Simulation summary

zinc-blende BP (F-43m), Pd on B's site
functional: DD-RSH-CAM
zero-phonon line (ZPL) for electron capture at q = +1: 1.18 eV
lattice relaxation energy for electron capture by the +1 charge state: 0.13 eV
avg. phonon energy (e⁻ capture at q = +1): 55 meV
lower limit of the Huang-Rhys parameter for electron capture at q = +1: 2.4
classical CC-diagram barrier to nonradiative electron trapping by a defect of charge +1: 2.02 eV
PL peak position for radiative electron capture by the +1 charge state: 1.04 eV

ordered AlSb0.5As0.5 (P-4m2, #115), Fe_Al, chemically ordered alloy
functional: r2SCAN+rVV10 with HSE06 band edges
remark: this method missed its lab check on levels
ZPL (h⁺ capture at q = -1): 0.87 eV
reorganisation energy λ for hole capture by a centre of charge -1: 0.07 eV
luminescence band width at room temperature for capture of a hole by the defect with charge -1: 0.14 eV

ordered Ga0.125Al0.875N (Cm, #8), Nb_Al, ordered alloy, Wyckoff position 4b, coordinated by 4 N at an average distance of 1.89 Å
functional: DD-RSH-CAM
ZPL (h⁺ capture at q = +1): 3.19 eV
reorganisation energy λ for hole capture by a centre of charge +1: 0.83 eV
average vibrational quantum for hole capture by a center of charge +1: 89 meV
lower limit on the Huang–Rhys factor for hole capture by a center of charge +1: 9.3
classical activation energy for non-radiative capture of a hole by the defect with charge +1: 1.66 eV
emission peak energy for radiative hole capture in charge state +1: 2.35 eV

ordered In0.5Al0.5P (P-4m2, #115), As_In
functional: DD-RSH-CAM
ZPL (h⁺ capture at q = 0): 1.19 eV
reorganisation energy λ for hole capture by a centre of charge 0: 0.22 eV
average vibrational quantum for hole capture by a center of charge 0: 38 meV
lower limit on the Huang–Rhys factor for hole capture by a center of charge 0: 5.7
classical activation energy for non-radiative capture of a hole by the defect with charge 0: 1.11 eV
emission peak energy for radiative hole capture in charge state 0: 0.98 eV

Al7BN8 (Cm), Na on Al's site, an ordered alloy, on the 4b site with 4 N neighbours at a mean 1.90 Å
functional: DD-RSH-CAM
remark: a lower state may be missing
zero-phonon line (ZPL) for electron capture at q = -1: 3.41 eV
lattice relaxation energy for electron capture by the -1 charge state: 0.87 eV
avg. phonon energy (e⁻ capture at q = -1): 81 meV
lower limit of the Huang-Rhys parameter for electron capture at q = -1: 10.8
classical CC-diagram barrier to nonradiative electron trapping by a defect of charge -1: 1.84 eV
PL peak position for radiative electron capture by the -1 charge state: 2.54 eV

yttrium aluminum nitride YAl3N4 (Cm, #8), Re_Y, chemically ordered alloy
functional: HSE06
ZPL (h⁺ capture at q = +1): 1.88 eV
reorganisation energy λ for hole capture by a centre of charge +1: 0.73 eV
average vibrational quantum for hole capture by a center of charge +1: 69 meV
lower limit on the Huang–Rhys factor for hole capture by a center of charge +1: 10.6
classical activation energy for non-radiative capture of a hole by the defect with charge +1: 0.46 eV
emission peak energy for radiative hole capture in charge state +1: 1.15 eV

InAl3As4 (P-43m), Ir on In's site, an ordered alloy
functional: HSE06
ZPL (h⁺ capture at q = -1): 1.13 eV
reorganisation energy λ for hole capture by a centre of charge -1: 0.22 eV
average vibrational quantum for hole capture by a center of charge -1: 28 meV
lower limit on the Huang–Rhys factor for hole capture by a center of charge -1: 7.9
classical activation energy for non-radiative capture of a hole by the defect with charge -1: 0.93 eV
emission peak energy for radiative hole capture in charge state -1: 0.91 eV

ordered In0.25Al0.75P (P-43m, #215), Ni_Al, chemically ordered alloy
functional: r2SCAN with HSE06 band edges
remark: this method missed its lab check on levels
zero-phonon line (ZPL) for electron capture at q = 0: 1.40 eV
lattice relaxation energy for electron capture by the 0 charge state: 0.21 eV
avg. phonon energy (e⁻ capture at q = 0): 31 meV
lower limit of the Huang-Rhys parameter for electron capture at q = 0: 6.8
classical CC-diagram barrier to nonradiative electron trapping by a defect of charge 0: 1.67 eV
full width at half maximum of the emission band at room temperature for electron capture at charge 0: 0.26 eV

ordered Ga0.75Al0.25P (P-43m, #215), Ca_Al, chemically ordered alloy
functional: HSE06
remark: not converged with the cell's size; not checked against measurements
zero-phonon line (ZPL) for electron capture at q = 0: 2.00 eV
lattice relaxation energy for electron capture by the 0 charge state: 0.25 eV
avg. phonon energy (e⁻ capture at q = 0): 27 meV
lower limit of the Huang-Rhys parameter for electron capture at q = 0: 9.4
classical CC-diagram barrier to nonradiative electron trapping by a defect of charge 0: 3.04 eV
PL peak position for radiative electron capture by the 0 charge state: 1.75 eV

YAG (YAG) (Ia-3d, #230), Co_Y
functional: DD-RSH-CAM
remark: this method missed its lab check on levels
zero-phonon line (ZPL) for electron capture at q = 0: 5.32 eV
lattice relaxation energy for electron capture by the 0 charge state: 1.32 eV
avg. phonon energy (e⁻ capture at q = 0): 72 meV
lower limit of the Huang-Rhys parameter for electron capture at q = 0: 18.5
classical CC-diagram barrier to nonradiative electron trapping by a defect of charge 0: 3.02 eV
PL peak position for radiative electron capture by the 0 charge state: 4.00 eV

tetragonal germanium dioxide, Ba_Ge
functional: DD-RSH-CAM
zero-phonon line (ZPL) for electron capture at q = 0: 2.87 eV
lattice relaxation energy for electron capture by the 0 charge state: 1.07 eV
avg. phonon energy (e⁻ capture at q = 0): 59 meV
lower limit of the Huang-Rhys parameter for electron capture at q = 0: 18.0
classical CC-diagram barrier to nonradiative electron trapping by a defect of charge 0: 0.76 eV
PL peak position for radiative electron capture by the 0 charge state: 1.80 eV

ferroelectric lithium tantalate, Pd_Li
functional: HSE06
remark: a charge may not be stable
zero-phonon line (ZPL) for electron capture at q = +2: 3.08 eV
lattice relaxation energy for electron capture by the +2 charge state: 1.46 eV
avg. phonon energy (e⁻ capture at q = +2): 70 meV
lower limit of the Huang-Rhys parameter for electron capture at q = +2: 21.0
classical CC-diagram barrier to nonradiative electron trapping by a defect of charge +2: 0.45 eV
PL peak position for radiative electron capture by the +2 charge state: 1.63 eV

monoclinic As2Se3 (P21/c), vanadium (V, which isn't a vacancy) on As's site, on the 4e site with 3 Se neighbours at a mean 2.42 Å
functional: HSE06
remark: this method missed its lab check on levels
ZPL (h⁺ capture at q = -1): 1.29 eV
reorganisation energy λ for hole capture by a centre of charge -1: 0.29 eV
average vibrational quantum for hole capture by a center of charge -1: 22 meV
lower limit on the Huang–Rhys factor for hole capture by a center of charge -1: 12.8
classical activation energy for non-radiative capture of a hole by the defect with charge -1: 0.88 eV
emission peak energy for radiative hole capture in charge state -1: 1.00 eV

Aurivillius-phase strontium bismuth tantalate (Cmc21, #36), N_i
functional: r2SCAN with HSE06 band edges
remark: a lower state may be missing
zero-phonon line (ZPL) for electron capture at q = +1: 1.98 eV
lattice relaxation energy for electron capture by the +1 charge state: 1.38 eV
avg. phonon energy (e⁻ capture at q = +1): 63 meV
lower limit of the Huang-Rhys parameter for electron capture at q = +1: 22.0
classical CC-diagram barrier to nonradiative electron trapping by a defect of charge +1: 0.06 eV

GeAsSe (Pnna, #52), Bi_Se
functional: r2SCAN+rVV10 with HSE06 band edges
remark: this method missed its lab check on levels
ZPL (h⁺ capture at q = -1): 1.47 eV
reorganisation energy λ for hole capture by a centre of charge -1: 0.13 eV
average vibrational quantum for hole capture by a center of charge -1: 23 meV
lower limit on the Huang–Rhys factor for hole capture by a center of charge -1: 5.5
classical activation energy for non-radiative capture of a hole by the defect with charge -1: 3.53 eV
luminescence band width at room temperature for capture of a hole by the defect with charge -1: 0.20 eV

galena (lead sulfide), Ru_Pb
functional: DD-RSH-CAM
remark: this method missed its lab check on levels
ZPL (h⁺ capture at q = 0): 0.35 eV
reorganisation energy λ for hole capture by a centre of charge 0: 0.21 eV
average vibrational quantum for hole capture by a center of charge 0: 23 meV
lower limit on the Huang–Rhys factor for hole capture by a center of charge 0: 8.9
classical activation energy for non-radiative capture of a hole by the defect with charge 0: 0.02 eV